formula, space group, method, volume [Å³/atom]
anti-CdI2-type Ti2O, P-3m1, DFT-r2SCAN, 12.1